[optB88-vdW//r2SCAN+rVV10] a-HfO₂ with an OH site density of 6.7 sites/nm², reaction C6H6O3P* + H* → C6H6 + HO3P* at a full inhibitor layer of phenylphosphonic acid (bound by PhPO3H2 + OH* → PC6H5O3* + H* + H2O; 3.3 per nm²), simulation cell cross-section 1.19 nm² (remark: r2SCAN+rVV10 missed its lab check on layers' densities and losses; one patch of a glass that a learned potential made; other bonds change too): reaction energy with products adsorbed = 1.82 eV, ΔE_r (gaseous product desorbed) = 2.52 eV, by-product desorption energy = 0.70 eV
[rev-vdW-DF2//r2SCAN+rVV10] bare cubic TaN(100), distorted, reaction [C2H5O]* + Hf(NMe2)4 → NMe2* + [C2H5O]Hf(NMe2)3 (Hf(NMe2)4 = tetrakis(dimethylamido)hafnium) at a full inhibitor layer of ethanol (bound by EtOH → C2H5O* + ½ H2; 7.8 per nm²), 1.54 nm² cell (remark: not checked against measurements; a structure isn't fully relaxed; a surface atom is drawn up, over an unknown barrier; from a constrained structure, not a true saddle; its electronic state is in doubt; the ideal slab's distortion is peculiar to this cell): energy of the transition state with respect to the separated reactants = 3.96 eV, reaction barrier from the adsorbed state = 4.46 eV
[optB88-vdW//r2SCAN+rVV10] clean (100)-oriented TiN surface, SiH3(NSi2H6) adsorbed on a full inhibitor layer of butanethiol (bound by BuSH → C4H9S* + ½ H2; 5.6 per nm²), simulation cell cross-section 1.78 nm² (remark: not checked against measurements; the reference layer relaxed to a lower form): adsorption energy of the intact molecule, negative when bound = -0.46 eV
[transition-state theory on rev-vdW-DF2//r2SCAN+rVV10] Ru(0001) slab carrying a complete H adlayer in the fcc hollows, reaction Hf(NEtMe)4 → C12H31HfN4* + H* (by C-H scission; Hf(NEtMe)4 = tetrakis(ethylmethylamido)hafnium), surface cell area 1.01 nm², p = 10 Pa (remark: this method missed its lab check on sticking probabilities; another reaction may be faster; crowded by its periodic images): Arrhenius activation energy of the surface reaction starting from the adsorbed state at 250 °C = 1.02 eV, log10 of the rate constant from the adsorbed state in s⁻¹ at 250 °C = 2.6, log10 of the rate constant of the reverse reaction in s⁻¹ at 250 °C = 7.8, log10 of the reaction probability at 250 °C = -7.3
[transition-state theory on r2SCAN+rVV10] clean (100) facet of Cu, reaction MoCl5 → MoCl5* (between the inhibitors) at a full inhibitor layer of butanethiol (bound by BuSH → C4H9S* + ½ H2; 5.9 per nm²), less one molecule per cell,, surface cell area 1.01 nm², p = 10 Pa (remark: not checked against measurements; from a constrained structure, not a true saddle; the inhibitors move aside, over an unknown barrier; the reference layer relaxed to a lower form; the top may be a constrained point on the way into the layer; with estimated vibrations): log10 of the rate constant of the reverse reaction in s⁻¹ at 400 °C = 2.4
[transition-state theory on optB88-vdW//r2SCAN+rVV10] NH₂/NH-terminated amorphous Si₃N₄ (4.3 NH₂/nm², 4.3 NH/nm²), reaction N-H* + HfCl4 → N-HfCl3* + HCl at a full inhibitor layer of (3-aminopropyl)triethoxysilane (bound by APTES → SiC9H22NO3* + H*; 1.7 per nm²), less one molecule per cell,, surface cell area 1.16 nm², p = 10 Pa (remark: not checked against measurements; an unconfirmed saddle; its edge-sharing tetrahedra may be unusually reactive; one patch of a glass that a learned potential made; the separated products may be too high; the slab has a lower form; with estimated vibrations): log10 of the site-normalised net rate (s⁻¹) at 150 °C, parallel reactions not considered = 0.6, log10 of the site-normalised net rate (s⁻¹) at 250 °C, parallel reactions not considered = 3.6, log10 of the site-normalised net rate (s⁻¹) at 350 °C, parallel reactions not considered = 4.1
[transition-state theory on r2SCAN+rVV10] Si(100)-(2×1), with one H on each dimer atom, carrying the product of Ru(chd)(CO)3 → Ru(chd)(CO)2* + CO, H2 adsorbed, simulation cell cross-section 1.18 nm² (remark: not checked against measurements): log10(A_des / s⁻¹) for molecular desorption at 250 °C = 12.4, log10 of the molecular desorption rate constant in s⁻¹ at 150 °C = 12.8, log10 of the molecular desorption rate constant in s⁻¹ at 250 °C = 12.7, log10 of the molecular desorption rate constant in s⁻¹ at 350 °C = 12.7, log10 of the molecular desorption rate constant in s⁻¹ at 450 °C = 12.6
[transition-state theory on rev-vdW-DF2//r2SCAN+rVV10 (no better than guessing on published processes)] uncovered Ru(0001) versus uncovered amorphous Al₂O₃, initial uptake of bis(cyclopentadienyl)ruthenium with no inhibitor, precursor gas at 10 Pa (remark: this method missed its lab check on sticking probabilities; first steps on ideal surfaces, not a film's selectivity; one patch of a glass that a learned potential made; the limits are for a further step that takes 1 s or no time; this approach missed its lab check on selectivity; uptake on Ru(0001) may be too high; uptake on bare Al2O3 may be too low): lower bound on log10 of the Ru(0001)-to-bare-Al₂O₃ uptake rate ratio (150 °C) = 21.7, lower bound on log10 of the Ru(0001)-to-bare-Al₂O₃ uptake rate ratio (250 °C) = 18.2, lower bound on log10 of the Ru(0001)-to-bare-Al₂O₃ uptake rate ratio (350 °C) = 15.8, upper limit of log₁₀ of R(Ru(0001))/R(unterminated Al₂O₃) at T = 150 °C = 24.6, upper limit of log₁₀ of R(Ru(0001))/R(unterminated Al₂O₃) at T = 250 °C = 23.1, upper limit of log₁₀ of R(Ru(0001))/R(unterminated Al₂O₃) at T = 350 °C = 22.0
[rev-vdW-DF2//r2SCAN+rVV10] hydroxylated hexagonal La2O3(0001), with 10.0 OH per nm², reaction MoF6 → MoF5* + F*, 1.20 nm² cell (remark: not checked against measurements; other bonds change too; the slab has a lower form; the surface has many forms, and lower ones may exist): reaction energy from the separated reactants to the adsorbed products = -2.97 eV
[optB88-vdW//r2SCAN+rVV10] clean (110) facet of Mo, reaction MoCl5 → MoCl4* + Cl* at a full inhibitor layer of butyltrihydroxysilane (bound by Si(nBu)(OH)3 → SiC4H11O3* + ½ H2; 5.2 per nm²), less one molecule per cell,, simulation cell cross-section 1.54 nm² (remark: not checked against measurements; the reference layer relaxed to a lower form): reaction energy from the separated reactants to the adsorbed products = -1.21 eV
[transition-state theory on optB88-vdW//r2SCAN+rVV10] Mo native oxide, modeled as a-MoO₃ with 4.1 OH/nm², MoO2Cl2 adsorbed on a full inhibitor layer of ethanol (bound by EtOH + OH* → C2H5O* + H2O; 3.4 per nm²), surface cell area 1.46 nm², p = 10 Pa (remark: not checked against measurements; one patch of a glass that a learned potential made; with estimated vibrations): log10 of the equilibrium fractional coverage by the intact molecule at 400 °C, ignoring reactions = -7.8
[transition-state theory on rev-vdW-DF2//r2SCAN+rVV10] bare Pt(111), reaction C4H9S* + H2 → BuSH + H* at a full inhibitor layer of butanethiol (bound by BuSH → C4H9S* + ½ H2; 5.4 per nm²), 1.67 nm² cell, gas at 10 Pa (remark: r2SCAN+rVV10 missed its lab check on layers' densities and losses; a lower path may exist; the reference surface relaxed to a lower form): Arrhenius activation energy of the surface reaction starting from the adsorbed state at 250 °C = 0.76 eV, log10 of the rate constant from the adsorbed state in s⁻¹ at 250 °C = 1.9, log10 of the rate constant of the reverse reaction in s⁻¹ at 250 °C = 11.5, log10 of the reaction probability at 250 °C = -9.5